Computed values

With DFT (PBEsol), we obtain for Ga2Al5P4Sb3 (space group R3m) a compression modulus of 67 GPa.
With SOGGA, we obtain for a (10-10)-oriented Hf3Rh2NiGa3 surface (space group P-62m) (film 6.1 angstroms in thickness) (remark: doubtful: it includes the strain energy of another functional's geometry) a surface energy σ of 2.43 J/m².
Calculations on CaAu7 (space group Fm-3m) with DFT (PBEsol) yield a density of states N(E) averaged over approximately E_F ± 0.4 eV of 0.333 states/eV per atom.
With r2SCAN-L, we obtain for substitutional nickel on the chromium site (Ni_Cr) in NaCaCrH6 (space group F-43m) (1 out of 4) (remark: doubtful: the moment doesn't fit the electron count, so bands are partly filled on this k-mesh) a M_tot per cell of 9.333 μ_B and a largest on-site spin moment of 2.768 μ_B.
Calculations on a (100)-oriented KLi2As surface (space group Pmmn) (film 8.9 angstroms in thickness) with DFT (PBEsol) yield an electron affinity (EA) of 2.68 eV.
Calculations on a (001)-oriented TaAsTe surface (space group Immm) (film 6.4 angstroms in thickness) with HSE06 hybrid DFT (remark: doubtful: it includes the strain energy of another functional's geometry) yield a surface energy σ of 1.19 J/m².
With PBEsol+DMFT, we obtain for a (0001)-oriented Ba3MnN3 surface (space group P63/m) (film 5.4 angstroms in thickness) a largest persistent d-electron local moment in the paramagnet of 0.928 μ_B, a maximum short-time (τ = 0) d-shell moment of 1.905 μ_B and a ratio of the quasiparticle effective mass to the band mass of 1.606.
Calculations on substitutional nickel on the copper site (Ni_Cu) in Sc4ZrCu (space group P4/mmm) (1 out of 4) with DFT (PBEsol) yield a density of states N(E) averaged over approximately E_F ± 0.4 eV of 1.315 states/eV per atom.
Calculations on a (001)-oriented LaIn3Bi2 surface (space group C2/c) (film 9.2 angstroms in thickness) with WC yield a workfunction of 3.74 eV.
With r2SCAN meta-GGA, we obtain for a slab cut parallel to the (100) plane of CuGa2AsTe2 (about 10 Å thick, orientation given in the ordered crystal's axes, with antimony in place of the outermost arsenic) an electron affinity (EA) of 4.06 eV.
Calculations on a (100)-oriented LaZn3Al surface (space group I4mm) (film 6.5 angstroms in thickness) with r2SCAN meta-GGA yield a surface energy σ of 1.24 J/m².
With r2SCAN meta-GGA, we obtain for Ti2V2W3 (space group R-3m) a density of states N(E) averaged over approximately E_F ± 0.4 eV of 1.262 states/eV per atom.